{"formula": "CuI3", "sg": "P-1", "case": "neutral I vacancy (site 2 of 3), 32-atom cell", "xc": "r2SCAN", "mean outward shift of the defect site's first shell of neighbours [Å]": 0.371, "largest shift of a host atom [Å]": 0.497}
{"formula": "OsCl4", "sg": "Cmmm", "case": "V_{Cl} (q = 0) center (1-fold site), calculated in a cell of 30 atoms", "xc": "r²SCAN+D3(BJ)", "mean outward shift of the defect site's first shell of neighbours [Å]": 0.237, "largest shift of a host atom [Å]": 0.237}
{"formula": "Fr2ScTlBr6", "sg": "Fm-3m", "case": "Sc_{Br} (q = 0) center, calculated in a cell of 30 atoms", "xc": "r2SCAN", "mean outward shift of the defect site's first shell of neighbours [Å]": 0.425, "largest shift of a host atom [Å]": 0.677}
{"formula": "Be2HgZn3Te6", "sg": "Cm", "case": "V_{Te} (q = 0) center (site 1 of 6), calculated in a cell of 36 atoms", "xc": "r2SCAN", "mean outward shift of the defect site's first shell of neighbours [Å]": -0.045, "largest shift of a host atom [Å]": 0.870}
{"formula": "RuCo2Cu", "sg": "I-4m2", "case": "V_{Cu} (q = 0) center, calculated in a cell of 36 atoms", "xc": "r2SCAN", "mean outward shift of the defect site's first shell of neighbours [Å]": -0.033, "largest shift of a host atom [Å]": 0.069}
{"formula": "CsKNa2Te2", "sg": "P4mm", "case": "neutral K vacancy, 24-atom cell", "xc": "r2SCAN", "mean outward shift of the defect site's first shell of neighbours [Å]": 0.004, "largest shift of a host atom [Å]": 0.197}
{"formula": "TiFe3C", "sg": "Pm-3m", "case": "V_{C} (q = 0) center, calculated in a cell of 35 atoms", "xc": "r2SCAN", "mean outward shift of the defect site's first shell of neighbours [Å]": -0.068, "largest shift of a host atom [Å]": 0.097}
{"formula": "ScRh4Ga3", "sg": "Pmmm", "case": "Sc_{Rh} (q = 0) center (next to 6 Ga, 6 Rh and 2 Sc), calculated in a cell of 32 atoms", "xc": "r2SCAN", "mean outward shift of the defect site's first shell of neighbours [Å]": 0.044, "largest shift of a host atom [Å]": 0.189}
{"formula": "V6MnIn", "sg": "Pm-3", "case": "neutral vanadium antisite on the Mn site, calculated in a cell of 32 atoms", "xc": "r2SCAN", "mean outward shift of the defect site's first shell of neighbours [Å]": 0.039, "largest shift of a host atom [Å]": 0.040}
{"formula": "In3Ga4As7", "sg": "P1", "case": "V_{Ga} (q = 0) center (site 4 of 4), calculated in a cell of 28 atoms", "xc": "r2SCAN", "mean outward shift of the defect site's first shell of neighbours [Å]": -0.199, "largest shift of a host atom [Å]": 0.446}
{"formula": "Hf8C3N3S2", "sg": "P-3m1", "case": "neutral C vacancy (site 1 of 2), 48-atom cell", "xc": "r2SCAN", "mean outward shift of the defect site's first shell of neighbours [Å]": 0.116, "largest shift of a host atom [Å]": 0.116}
{"formula": "Ca2VO3", "sg": "Immm", "case": "Vac_{Ca} (q = 0) center, calculated in a cell of 36 atoms", "xc": "HSE06", "mean outward shift of the defect site's first shell of neighbours [Å]": 0.162, "largest shift of a host atom [Å]": 0.318}
{"formula": "SrAu11Cu", "sg": "P-1", "case": "V_{Au} (q = 0) center (next to 8 Au and 2 Cu), calculated in a cell of 26 atoms", "xc": "r2SCAN", "mean outward shift of the defect site's first shell of neighbours [Å]": -0.129, "largest shift of a host atom [Å]": 0.214}
{"formula": "Fe3Co4", "sg": "R-3m", "case": "neutral Co vacancy (site 1 of 2), 28-atom cell", "xc": "PBEsol", "remark": "doubtful: the result may have an error that comes from the set-up or the analysis", "mean outward shift of the defect site's first shell of neighbours [Å]": -0.030}
{"formula": "HfZrCN", "sg": "I-4m2", "case": "V_{Hf} (q = 0) center (next to 4 C and 2 N), calculated in a cell of 32 atoms", "xc": "r2SCAN", "mean outward shift of the defect site's first shell of neighbours [Å]": 0.096, "largest shift of a host atom [Å]": 0.144}
{"formula": "SrAuBi", "sg": "P63mc", "case": "neutral Bi vacancy, 24-atom cell", "xc": "PBEsol", "mean outward shift of the defect site's first shell of neighbours [Å]": -0.194, "largest shift of a host atom [Å]": 0.215}
{"formula": "ordered Mg0.25Zn0.75Cu", "sg": "P4/mmm", "case": "V_{Cu} (q = 0) center, calculated in a cell of 32 atoms", "xc": "r2SCAN", "mean outward shift of the defect site's first shell of neighbours [Å]": -0.023, "largest shift of a host atom [Å]": 0.172}
{"formula": "Ag2SnSb", "sg": "P21/m", "case": "neutral Ag vacancy (site 2 of 2), 32-atom cell", "xc": "r2SCAN", "mean outward shift of the defect site's first shell of neighbours [Å]": -0.094, "largest shift of a host atom [Å]": 0.278}
{"formula": "CuInCrS4", "sg": "Imma", "case": "V_{In} (q = 0) center, calculated in a cell of 28 atoms", "xc": "PBEsol", "mean outward shift of the defect site's first shell of neighbours [Å]": -0.065, "largest shift of a host atom [Å]": 0.167}
{"formula": "Sr3LaPt8", "sg": "Cm", "case": "neutral Pt vacancy (site 1 of 4), 36-atom cell", "xc": "r2SCAN", "mean outward shift of the defect site's first shell of neighbours [Å]": -0.009, "largest shift of a host atom [Å]": 0.077}
{"formula": "K2CdSn", "sg": "Cmcm", "case": "neutral Cd vacancy, 32-atom cell", "xc": "r2SCAN", "remark": "doubtful: the cell, or its vacuum, may be too small for this result", "mean outward shift of the defect site's first shell of neighbours [Å]": 0.304, "largest shift of a host atom [Å]": 0.304}
{"formula": "CaLa2Zn", "sg": "P4mm", "case": "La_{Ca} (q = 0) center, calculated in a cell of 32 atoms", "xc": "r2SCAN", "mean outward shift of the defect site's first shell of neighbours [Å]": 0.120, "largest shift of a host atom [Å]": 0.234}
{"formula": "Y2NiZn7", "sg": "P-4m2", "case": "Ni_{Zn} (q = 0) center (site 1 of 5), calculated in a cell of 30 atoms", "xc": "r2SCAN", "mean outward shift of the defect site's first shell of neighbours [Å]": -0.060, "largest shift of a host atom [Å]": 0.141}
{"formula": "MgScZn3", "sg": "P2_1/m", "case": "Mg_{Zn} (q = 0) center (3-fold site), calculated in a cell of 40 atoms", "xc": "r2SCAN", "mean outward shift of the defect site's first shell of neighbours [Å]": 0.064, "largest shift of a host atom [Å]": 0.120}
{"formula": "InGa2Al3Sb6", "sg": "Pm", "case": "Ga_{Al} (q = 0) center (site 3 of 3), calculated in a cell of 48 atoms", "xc": "r2SCAN", "mean outward shift of the defect site's first shell of neighbours [Å]": -0.010, "largest shift of a host atom [Å]": 0.012}
{"formula": "Ti2WAl", "sg": "P4/mmm", "case": "W_{Ti} (q = 0) center, calculated in a cell of 32 atoms", "xc": "r2SCAN", "mean outward shift of the defect site's first shell of neighbours [Å]": -0.011, "largest shift of a host atom [Å]": 0.033}
{"formula": "K2NbCl6", "sg": "P4/mnc", "case": "V_{Cl} (q = 0) center (1-fold site), calculated in a cell of 36 atoms", "xc": "r2SCAN", "mean outward shift of the defect site's first shell of neighbours [Å]": 0.069, "largest shift of a host atom [Å]": 2.655}
{"formula": "Pt4Cu2Al9", "sg": "P3m1", "case": "neutral Al vacancy (site 8 of 9), 45-atom cell", "xc": "r2SCAN", "mean outward shift of the defect site's first shell of neighbours [Å]": -0.069, "largest shift of a host atom [Å]": 0.250}
{"formula": "HfPt3S3Se5", "sg": "Cm", "case": "V_{S} (q = 0) center (site 3 of 3), calculated in a cell of 24 atoms", "xc": "r²SCAN+D3(BJ)", "mean outward shift of the defect site's first shell of neighbours [Å]": 0.289, "largest shift of a host atom [Å]": 0.552}
{"formula": "Cd3Zn2S4Te", "sg": "Imm2", "case": "V_{Cd} (q = 0) center (site 3 of 3), calculated in a cell of 30 atoms", "xc": "r2SCAN", "mean outward shift of the defect site's first shell of neighbours [Å]": -0.094, "largest shift of a host atom [Å]": 0.175}
{"formula": "AlB3P4", "sg": "R3m", "case": "V_{B} (q = 0) center (site 2 of 3), calculated in a cell of 32 atoms", "xc": "r2SCAN", "mean outward shift of the defect site's first shell of neighbours [Å]": 0.046, "largest shift of a host atom [Å]": 0.084}
{"formula": "Ga6P5Sb", "sg": "Cm", "case": "Ga_{P} (q = 0) center (site 3 of 3), calculated in a cell of 36 atoms", "xc": "r2SCAN", "mean outward shift of the defect site's first shell of neighbours [Å]": 0.047, "largest shift of a host atom [Å]": 0.226}